Computed values

When Y5RhPd4 in P4/mmm is calculated with r2SCAN meta-GGA, the mean Bader basin volume (Y) is 15.3 Å³, the mean Bader basin volume (Rh) is 26.6 Å³ and the mean Bader basin volume (Pd) is 27.0 Å³.

When AuPtPdB in R3m is calculated with r2SCAN meta-GGA, the mean Bader basin volume (Pd) is 15.2 Å³, the mean Bader basin volume (Pt) is 16.8 Å³, the mean Bader basin volume (Au) is 19.7 Å³ and the mean Bader basin volume (B) is 5.9 Å³.

We ran r2SCAN meta-GGA on CaPd2Au in R-3m and found that its mean Bader basin volume (Ca) is 13.8 Å³, its mean Bader basin volume (Pd) is 20.2 Å³ and its mean Bader basin volume (Au) is 22.1 Å³.

When RuMgLa2Sr in P4/mmm is calculated with r2SCAN meta-GGA, the mean Bader basin volume (Sr) is 29.2 Å³, the mean Bader basin volume (La) is 33.5 Å³, the mean Bader basin volume (Mg) is 19.7 Å³ and the mean Bader basin volume (Ru) is 48.4 Å³.

We ran r2SCAN+U on GaMnLaO5 in Pbam and found that its mean Bader basin volume (La) is 17.3 Å³, its mean Bader basin volume (Mn) is 6.7 Å³, its mean Bader basin volume (Ga) is 8.3 Å³ and its mean Bader basin volume (O) is 12.6 Å³.

We ran r2SCAN meta-GGA on CaSrSi3 in Cmcm and found that its mean Bader basin volume (Sr) is 19.2 Å³, its mean Bader basin volume (Ca) is 15.2 Å³ and its mean Bader basin volume (Si) is 27.0 Å³.

When AlMg16La2 in R3m is calculated with r2SCAN meta-GGA, the mean Bader basin volume (La) is 30.5 Å³, the mean Bader basin volume (Mg) is 14.5 Å³ and the mean Bader basin volume (Al) is 44.2 Å³.

We ran r2SCAN+rVV10 on C14H7N3O6 in P2/c and found that its mean Bader basin volume (C) is 9.8 Å³, its mean Bader basin volume (H) is 6.0 Å³, its mean Bader basin volume (O) is 16.7 Å³ and its mean Bader basin volume (N) is 7.9 Å³.

We ran r2SCAN meta-GGA on In4MnLiS8 in Cm and found that its mean Bader basin volume (Li) is 3.8 Å³, its mean Bader basin volume (Mn) is 10.6 Å³, its mean Bader basin volume (In) is 16.2 Å³ and its mean Bader basin volume (S) is 28.4 Å³.

When K2CaCeTe4 in P2/m is calculated with r2SCAN+rVV10, the mean Bader basin volume (K) is 22.5 Å³, the mean Bader basin volume (Ca) is 14.9 Å³, the mean Bader basin volume (Ce) is 21.5 Å³ and the mean Bader basin volume (Te) is 52.1 Å³.

We ran r2SCAN+rVV10 on Nb6GdCsCl18 in R3 and found that its mean Bader basin volume (Cs) is 34.3 Å³, its mean Bader basin volume (Gd) is 16.3 Å³, its mean Bader basin volume (Nb) is 13.7 Å³ and its mean Bader basin volume (Cl) is 27.4 Å³.

When C12H12Br4N2O4 in C2/c is calculated with r2SCAN+rVV10, the mean Bader basin volume (C) is 7.6 Å³, the mean Bader basin volume (H) is 6.0 Å³, the mean Bader basin volume (O) is 15.8 Å³, the mean Bader basin volume (N) is 10.9 Å³ and the mean Bader basin volume (Br) is 33.9 Å³.

We ran r2SCAN meta-GGA on HfNa4O4 in P-1 and found that its mean Bader basin volume (Na) is 9.1 Å³, its mean Bader basin volume (Hf) is 13.3 Å³ and its mean Bader basin volume (O) is 21.1 Å³.

When RuMgSi in Pnma is calculated with r2SCAN meta-GGA, the mean Bader basin volume (Mg) is 5.7 Å³, the mean Bader basin volume (Ru) is 23.6 Å³ and the mean Bader basin volume (Si) is 16.5 Å³.

When LuAgSe2 in P212121 is calculated with r2SCAN meta-GGA, the mean Bader basin volume (Ag) is 21.3 Å³, the mean Bader basin volume (Lu) is 14.5 Å³ and the mean Bader basin volume (Se) is 30.0 Å³.

When Ti2CuSi4 in Cmcm is calculated with r2SCAN meta-GGA, the mean Bader basin volume (Ti) is 9.8 Å³, the mean Bader basin volume (Cu) is 12.0 Å³ and the mean Bader basin volume (Si) is 16.3 Å³.

When HgAg2GeSe2S2 in C2 is calculated with r2SCAN+rVV10, the mean Bader basin volume (Ag) is 21.9 Å³, the mean Bader basin volume (Hg) is 25.4 Å³, the mean Bader basin volume (Ge) is 14.6 Å³, the mean Bader basin volume (Se) is 29.0 Å³ and the mean Bader basin volume (S) is 25.2 Å³.

We ran r2SCAN meta-GGA on Cu3NbO4 in I-42m and found that its mean Bader basin volume (Cu) is 12.5 Å³, its mean Bader basin volume (Nb) is 11.5 Å³ and its mean Bader basin volume (O) is 12.5 Å³.

When SnSc6Ge2Te3 in C2/m is calculated with r2SCAN meta-GGA, the mean Bader basin volume (Sc) is 12.2 Å³, the mean Bader basin volume (Sn) is 37.0 Å³, the mean Bader basin volume (Ge) is 33.0 Å³ and the mean Bader basin volume (Te) is 38.1 Å³.

We ran r2SCAN meta-GGA on K5CsF6 in C2/m and found that its mean Bader basin volume (Cs) is 33.7 Å³, its mean Bader basin volume (K) is 19.9 Å³ and its mean Bader basin volume (F) is 18.3 Å³.

When GaNi6Mo in P4/mmm is calculated with r2SCAN meta-GGA, the mean Bader basin volume (Mo) is 12.6 Å³, the mean Bader basin volume (Ni) is 11.1 Å³ and the mean Bader basin volume (Ga) is 11.3 Å³.

When BiSn4Mg5 in P4/mmm is calculated with r2SCAN meta-GGA, the mean Bader basin volume (Mg) is 8.2 Å³, the mean Bader basin volume (Sn) is 39.8 Å³ and the mean Bader basin volume (Bi) is 41.0 Å³.

We ran r2SCAN meta-GGA on CaB2S4 in R-3 and found that its mean Bader basin volume (Ca) is 15.4 Å³, its mean Bader basin volume (B) is 4.2 Å³ and its mean Bader basin volume (S) is 30.4 Å³.

We ran r2SCAN+rVV10 on C6H8MnN2O4S in Cmcm and found that its mean Bader basin volume (N) is 13.1 Å³, its mean Bader basin volume (H) is 4.7 Å³, its mean Bader basin volume (Mn) is 10.5 Å³, its mean Bader basin volume (C) is 10.0 Å³, its mean Bader basin volume (O) is 15.1 Å³ and its mean Bader basin volume (S) is 3.5 Å³.

When Ga9Ag2Mg3 in Immm is calculated with r2SCAN meta-GGA, the mean Bader basin volume (Mg) is 7.3 Å³, the mean Bader basin volume (Ag) is 20.7 Å³ and the mean Bader basin volume (Ga) is 21.0 Å³.

When Au3IrNb12 in Pmmm is calculated with r2SCAN meta-GGA, the mean Bader basin volume (Nb) is 15.8 Å³, the mean Bader basin volume (Ir) is 23.6 Å³ and the mean Bader basin volume (Au) is 22.8 Å³.

When SnIn2Pd3Y3 in Amm2 is calculated with r2SCAN meta-GGA, the mean Bader basin volume (Y) is 15.8 Å³, the mean Bader basin volume (Pd) is 24.9 Å³, the mean Bader basin volume (In) is 23.8 Å³ and the mean Bader basin volume (Sn) is 25.4 Å³.

When BaAuGe in P213 is calculated with r2SCAN meta-GGA, the mean Bader basin volume (Ba) is 28.6 Å³, the mean Bader basin volume (Au) is 30.9 Å³ and the mean Bader basin volume (Ge) is 24.1 Å³.

We ran r2SCAN meta-GGA on Au2Rb6O in P2_1/c and found that its mean Bader basin volume (Rb) is 38.6 Å³, its mean Bader basin volume (Au) is 62.0 Å³ and its mean Bader basin volume (O) is 21.1 Å³.

We ran r2SCAN meta-GGA on Be2BaGe2O7 in Pmn2_1 and found that its mean Bader basin volume (Ba) is 24.1 Å³, its mean Bader basin volume (Be) is 1.4 Å³, its mean Bader basin volume (Ge) is 7.5 Å³ and its mean Bader basin volume (O) is 14.3 Å³.

When InHf6Sb2 in P-62m is calculated with r2SCAN meta-GGA, the mean Bader basin volume (Hf) is 18.6 Å³, the mean Bader basin volume (In) is 25.7 Å³ and the mean Bader basin volume (Sb) is 30.5 Å³.

When Zn3PtNb2 in P6_3/mmc is calculated with r2SCAN meta-GGA, the mean Bader basin volume (Nb) is 15.9 Å³, the mean Bader basin volume (Pt) is 20.7 Å³ and the mean Bader basin volume (Zn) is 12.6 Å³.